First-principles data

r²SCAN with HSE06 band edges gives Si_N in Hf2N2S (P-3m1) (remark: further charges may be stable) a luminescence band width at 300 K for capture of a hole by the defect with charge -1 of 0.40 eV.
HSE06 gives Na_W in 2H-tungsten diselenide (P6_3/mmc) a ZPL (h⁺ capture at q = -2) of 0.97 eV, a lattice reorganization energy λ (h⁺ capture, initial q = -2) of 0.08 eV, a peak photon energy emitted if hole capture by the -2 charge state is radiative of 0.89 eV and a luminescence band width at 300 K for capture of a hole by the defect with charge -2 of 0.15 eV.
r²SCAN+rVV10 with HSE06 band edges predicts that Se_Cd in Cd4BeSe5 (I-4) (remark: further charges may be stable) has an ε(2+/+) − Ev of 0.15 eV, an Ec − ε(2+/+) of 1.82 eV, an ε(+/0) − Ev of 0.47 eV, an Ec − ε(+/0) of 1.51 eV, an ε(0/2-) − Ev of 1.61 eV and an Ec − ε(0/2-) of 0.37 eV.
r2SCAN gives Y2Sc4Al3C3 (C2/c) an average volume per atom of 18 Å3/atom.
r²SCAN+rVV10 with HSE06 band edges predicts that V_Ba in Ba3InSe4Br (I4/mcm) (Wyckoff site 8h, x = 0.15, y = 0.65, z = 0, growth conditions giving the lowest defect formation energy) (remark: further charges may be stable) has an E_form (EF at midgap) of -0.17 eV.
r²SCAN+rVV10 with HSE06 band edges gives H_i in Ba13Sn8Si6As22 (I-42m) (at the chemical potential limit most favorable to the defect) a defect formation energy of the +1 charge state for EF at the valence band edge of 0.48 eV and a defect formation energy of the -1 charge state for EF at the valence band edge of 1.93 eV.
HSE06 predicts that the (01-12) face of Cs2NaAl3F12 (R-3m) (outermost layer half a plane of F, subsurface Cs, from the bulk band edges) has an electron affinity χ of 0.4 eV.
r²SCAN with HSE06 band edges gives P_Si in CaSi2O5 (P-1) (Wyckoff 2i, x = 0.37, y = 0.3, z = 0.93, growth conditions giving the defect its lowest formation energy) a defect formation energy of the +1 charge state for EF at the valence band edge of -2.61 eV, a defect formation energy of the 0 charge state for EF at the valence band edge of 3.32 eV and a defect formation energy of the -1 charge state for EF at the valence band edge of 7.96 eV.
r²SCAN on a learned potential's paths predicts that Sc hopping between interstitial positions in ordered ScSb0.5As0.5 (P6_3/mmc) (path: the easiest) has a barrier height for migration of 2.12 eV.
HSE06 gives V_N-Be_B in zinc-blende boron nitride (remark: v_N can rearrange into a lower defect) a pairing energy for Be_B⁻ + V_N³⁺ -> (Be_B-V_N)²⁺ (energy released on pairing) of 2.52 eV, a pairing energy for Be_B⁻ + V_N²⁺ -> (Be_B-V_N)⁺ (energy released on pairing) of 1.98 eV, a pairing energy for Be_B⁻ + V_N⁺ -> (Be_B-V_N)⁰ (energy released on pairing) of 1.43 eV and a pairing energy for Be_B⁻ + V_N⁰ -> (Be_B-V_N)⁻ (energy released on pairing) of 0.90 eV.
r2SCAN predicts that the (110) face of SrIrSi2 (Cmcm) (outermost layer Sr, subsurface Si) has an outward shift δz of outer Sr atoms with respect to mid-slab of -0.07 angstrom.
r²SCAN with HSE06 band edges predicts that Li_i in cerussite (lead carbonate) (Pnma) (remark: further charges may be stable) has an ε(+/0) − Ev of 3.85 eV and an Ec − ε(+/0) of 0.78 eV.
DD-RSH-CAM gives Fe_Sc in Rb2TbScTe4 (P2/m) (remark: 4f levels left out) an ε(0/-) − Ev of 0.35 eV and an Ec − ε(0/-) of 1.76 eV.
r²SCAN+rVV10 with HSE06 band edges gives B on As's site in zinc-blende InAs (F-43m) (remark: further charges may be stable) a no. of unpaired e⁻ (charge 0) of 0.00, a no. of unpaired e⁻ (charge -1) of 1 and a no. of unpaired e⁻ (charge -2) of 0.00.
DD-RSH-CAM gives Sn_In in ordered AgInSe1.5S0.5 (C2) an ε(+/0) − Ev of 1.54 eV and an Ec − ε(+/0) of 0.01 eV.
r²SCAN+U predicts that the (001) surface of Na3CoO3 (P-1) (ending in Na over O) has a local magnetic moment of the topmost Co atoms of 2.69 μB.
HSE06 predicts that N_C-C_Si in zinc-blende silicon carbide has a μ_spin(q = +1) of 0 μB and a μ_spin(q = 0) of 1 μB.
r2SCAN predicts that the (010) face of La3Cu2Al3 (Cmcm) (outermost layer La, subsurface 2 La) has an outward shift δz of outer La atoms with respect to mid-slab of -0.22 angstrom.
r2SCAN gives the (111) face of L21 Cu2ZrAl (outermost layer Cu, subsurface Al and, on the other side, outermost layer Zr, subsurface Cu) an averaged surface energy E_surf of 1.90 J/m² and a directionally averaged mean tensile surface stress f of 3.0 N/m.
HSE06 gives Sb_Ge-F_O in rutile germanium dioxide (P4_2/mnm) an ε(2+/0) − Ev of 3.32 eV and an Ec − ε(2+/0) of 0.42 eV.
r2SCAN gives the (10-10) face of HfFeGe (P-62m) (outermost layer Hf, subsurface Ge) a surface energy σ of 2.3 J/m².
r²SCAN with HSE06 band edges predicts that Tm on Bi's site in Bi2MgO6 (P42/mnm) (remark: further charges may be stable) has an unpaired electron count excluding 4f shells at charge -1 of 1.
r²SCAN+rVV10 predicts that the (110) face of BaAl2Se4 (P4/nbm) (outermost layer half a plane of Ba, subsurface Se) has a surface energy σ of 0.5 J/m².
r²SCAN+U gives neutral V_Ni in ilmenite nickel titanate (Ni-rich limit) a formation energy of 5.0 eV.
r2SCAN predicts that a dilute Au impurity in A15 V3Ni (remark: it replaces Ni; with a chemical potential of -0.68 eV for the replaced atom) has an impurity solution energy relative to its pure element of -0.16 eV.
HSE06 predicts that Mn migration by the interstitial mechanism in SrTiO3 (I4/mcm) (tetragonal, charge +3, unpaired electrons: 4) has a 3D migration barrier of 1.59 eV.
r2SCAN gives a small electron polaron in Sr2CuGaO3S (P4/nmm) (remark: no self-trapped carrier was found) a trapping energy of 0.00 eV.
r²SCAN+rVV10 predicts that AsTeBr (P3m1) has a nearest-neighbour As–Te distance of 2.77 angstrom and a nearest-neighbour As–Br distance of 2.90 angstrom.
r2SCAN gives the (010) face of PtGeSe (Pca2_1) (outermost layer Se, subsurface Pt) a filled surface-state position with respect to the VB maximum of 0.18 eV and a mean of the two principal surface stresses (tension positive) of 1.4 N/m.
HSE06 predicts that Ta_i in Si2(CN2)N2 (Aea2) has a spectral width of the emission at T = 300 K (e⁻ capture, initial q = 0) of 0.76 eV.
r²SCAN with HSE06 band edges gives Ge_B in Pb6B10O21 (P-1) (Wyckoff site 2i, x = 0.44, y = 0.57, z = 0.8) a no. of unpaired e⁻ (charge +1) of 0.00, a no. of unpaired e⁻ (charge -1) of 0.00, a no. of unpaired e⁻ (charge -2) of 1 and a no. of unpaired e⁻ (charge -3) of 0.00.
r2SCAN gives the (11-20) face of Fe2Si (diiron silicide) (P-62m) (outermost layer Fe, subsurface 2 Fe) an E_vac − EF of 4.3 eV.